Computed values

r2SCAN+rVV10 predicts that Ag2TeSe2 (space group C2/m, monoclinic) has an intermediate-to-maximum principal plasma frequency ratio of 0.88, a flat-surface solar absorptance of 57 %, a visible light transmission (VLT) at 200 nm film thickness of 0.00 %, a plasmonic quality factor −ε1/ε2 at 555 nm of 0.00, a 555 nm reflectivity of 46 % and a polarization contrast in reflectance at 555 nm of 39 points.
strained cells' stresses (r2SCAN) predicts that Cu2BeSiS4 (space group I-42m, tetragonal) has a longitudinal modulus used as AMSET input of 155 GPa.
HSE06 predicts that K2Mg2Si2O7 (space group P-31m) has a theoretical minimum vertical gap between the valence and conduction bands of 7.10 eV.
r2SCAN+rVV10, with independent particles predicts that Y5Ga2Sb2 (yttrium gallium antimonide) (space group Cmce, orthorhombic) has an optical constant k of the film at 365 nm of 1.75 and a Re(ñ) of the film at 365 nm of 2.63.
r2SCAN predicts that the Co-V-Ga compound Co2VGa (space group Fm-3m, cubic) has a theoretical Eg of 0.0 eV.
r2SCAN, from the Fermi surface predicts that CsTlPb (space group Cm) has an average plasma frequency of 2.90 eV.
r2SCAN predicts that Ba3Sc(CO3)F7 (space group Cmcm, orthorhombic) has a crystal density of 4.68 g cm⁻³, a formation energy ΔEcp relative to the most competing phases of -1 meV per atom and an E_coh of 5.82 eV/atom.
r2SCAN+rVV10 predicts that Sc2TeS2 (space group Immm, orthorhombic) has a lattice thermal conductivity along the a axis at 300 K from the Boltzmann transport equation with r2SCAN of 6.89 W/mK, a lattice thermal conductivity along the b axis at 300 K (BTE, r2SCAN) of 8.27 W/mK, a lattice thermal conductivity κL in the c direction at 300 K from the phonon BTE with the r2SCAN functional of 5.33 W/mK, a mean free path above which phonons carry half of the heat at 300 K (Boltzmann transport, r²SCAN) of 25.1 nm, an isotropic average of the lattice thermal conductivity tensor at 300 K without isotopic disorder (phonon Boltzmann equation, r2SCAN meta-GGA) of 6.93 W/mK and a four-phonon scattering rate of heat-carrying phonons normalized to their total rate at 300 K (Boltzmann equation, r2SCAN functional) of 15.9 %.
Boltzmann equation in the hybrid HSE06, with Hg's mass set to 112.4 gives CuHg2AlSe4 (copper mercury aluminum selenide) (space group I-4, tetragonal) (temperature: 300, mass of: Hg, mass: 112.4) an off-diagonal share of the phonon thermal conductivity at 300 K in an HSE06 BTE calculation with the mass of one atomic species changed of 7.29 %, a four-phonon scattering fraction for heat-carrying phonons at 300 K (BTE, HSE06, one element's mass changed) of 26.8 %, a Λ50% of κL accumulation (300 K, BTE, HSE06, one element's mass changed) of 111.3 nm, an a-axis lattice thermal conductivity at 300 K (BTE, HSE06, atomic mass of one element modified) of 1.51 W/mK, a lattice thermal conductivity along the b axis at 300 K from the Boltzmann transport equation in HSE06 with the atomic mass of one element changed of 1.51 W/mK and a lattice thermal conductivity along the c axis at 300 K (BTE, HSE06) with the atomic mass of one element altered of 1.49 W/mK.
phonons alone in r2SCAN, at 300 K gives Ho3S4 (holmium sulfide) (space group Cmmm, orthorhombic) an electron λ_mfp (300 K, r2SCAN) of 10.9 nm.
an optimally tuned hybrid gives lithium calcium silicate (space group I-42m, tetragonal) a theoretical Eg of 8.9 eV.
r2SCAN predicts that the (010) face of Y-Zr-Sn compound YZr2Sn (space group Cmcm, orthorhombic) has a workfunction of 2.9 eV.
r2SCAN predicts that HfTa4B6 (space group Cmmm) has a rigidity modulus of 235 GPa and an E of 556 GPa.
r2SCAN predicts that TiSn3O8 (titanium tin oxide) (space group Cmmm, orthorhombic) has a formation energy per atom of -2.2 eV/atom.
HSE06 gives In2(CN2)3 (space group R-3c, rhombohedral) a volume of 14 Å³/atom.
r2SCAN+rVV10 predicts that HoFeB (holmium iron boride) (space group P4/nmm, tetragonal) (remark: 4f moments left out; the magnetic order is undecided) has a magnetic moment of 0.5 μB/atom.
r2SCAN predicts that orthorhombic Ca2Si (space group Pnma) has a lattice thermal conductivity along the a axis at 300 K from the Boltzmann transport equation with r2SCAN of 2.23 W/mK, a lattice thermal conductivity along the b axis at 300 K (BTE, r2SCAN) of 2.54 W/mK, a lattice thermal conductivity κL in the c direction at 300 K from the phonon BTE with the r2SCAN functional of 2.50 W/mK, a mean free path above which phonons carry half of the heat at 300 K (Boltzmann transport, r²SCAN) of 12.9 nm, an isotropic average of the lattice thermal conductivity tensor at 300 K without isotopic disorder (phonon Boltzmann equation, r2SCAN meta-GGA) of 2.45 W/mK and a four-phonon scattering rate of heat-carrying phonons normalized to their total rate at 300 K (Boltzmann equation, r2SCAN functional) of 7.1 %.
Meep, on r2SCAN gives Zr6CN3 (space group R3, rhombohedral) (gap: HSE06, wavelength: 248, period: 100, width: 30, height: 300) (remark: a lower bound) an extinction ratio of the wire grid at 248 nm of 62.8 dB.
r2SCAN predicts that the (110) face of Pt-Au compound Pt5Au4 (space group I4/mmm, tetragonal) has a surface formation energy of 1.4 J/m^2.
r2SCAN gives Ga4Al2O9 (gallium aluminum oxide) (space group C2/m, monoclinic) a theoretical Kane energy parameter of the lowest vertical band-to-band transition of 2.40 eV.
HSE06 predicts that Ca3In2O6 (calcium indium oxide) (space group Pbam, orthorhombic) has a formation energy per atom of -2.3 eV/atom.
r2SCAN predicts that the Mg-Pt-Be compound MgPt5Be4 (space group P4/mmm, tetragonal) has a formation energy per atom of -0.8 eV/atom.
anisotropic Eliashberg theory in r2SCAN gives Sc3Se4 (space group Cmmm) a r2SCAN superconducting critical temperature from the anisotropic Eliashberg equations with any spin–orbit coupling (SOC) correction applied of 0.2 K.
r2SCAN gives RbGdZnO3 (rubidium gadolinium zinc oxide) (space group Cmcm, orthorhombic) an incompressibility of 52 GPa.